Compound, Space group, System, Functional, Remark, Site spin magnetisation (Voronoi-cell integration) [electrons]
4H-SiC, P63mc, "N on C's site next to O on C's site, 4H polytype, charge 0, spin 1/2, on the hexagonal site of C and the quasi-cubic site of C, about Cs symmetry, nucleus: Si with 3 C at 1.86 to 2.00 Å and 1 Si at 2.47 Å, 2.47 Å from the atom with the most spin", r²SCAN on HSE06 geometries, this charge is never the stable one, 0.012
Si, -, "C interstitial adjacent to substitutional Pt, charge -1, spin 1/2, about Cs symmetry, nucleus: Si with 4 Si at 2.34 to 2.36 Å, 3.24 Å from the atom with the most spin, mean of 2 alike", r²SCAN on HSE06 geometries, -, 0.033
beta-Si₃N₄, No. 176, "Ti interstitial, charge 0, spin 1, about Ci symmetry, nucleus: Ti with 6 N at 2.44 to 2.46 Å and 6 Si at 2.71 to 2.81 Å, part of the defect and with the most spin", DD-PBE0 on HSE06 geometries, this charge is never the stable one, 1.616
monoclinic HfO2, P21/c, "interstitial B, charge -2, spin 1/2, about C1 symmetry, nucleus: Hf with 7 O at 2.03 to 2.29 Å and 1 B at 2.55 Å, 2.55 Å from the atom with the most spin", r²SCAN on HSE06 geometries, this charge is never the stable one, 0.147
α-quartz SiO₂, No. 154, "N interstitial, charge -2, spin 1/2, about C1 symmetry, nucleus: Si with 4 O at 1.58 to 1.63 Å, 4.13 Å from the atom with the most spin", HSE, this charge is never the stable one, 0.000
ZrHfO₄, No. 7, "Cu incorporated on the Hf sublattice, polar orthorhombic phase, Hf and Zr in alternate (001) planes, charge +2, spin 3/2, about C1 symmetry, nucleus: Zr with 7 O at 2.02 to 2.27 Å, 4.8 Å from the atom with the most spin", PBEsol on HSE06 geometries, "a lower, rearranged state exists", -0.012
hexagonal La2O3, P-3m1, "vacancy of O next to a vacancy of O, charge +1, spin 1/2, on the O site with 6 La at a mean 2.73 Å and the O site with 4 La at a mean 2.39 Å, about Cs symmetry, nucleus: La with 6 O at 2.35 to 2.62 Å, 4.02 Å from the atom with the most spin", r²SCAN on HSE06 geometries, -, 0.142
cubic Y2O3, Ia-3, "interstitial O, charge -1, spin 1/2, about C1 symmetry, nucleus: Y with 6 O at 2.24 to 2.32 Å, 3.96 Å from the atom with the most spin", PBEsol on HSE06 geometries, this charge is never the stable one, 0.002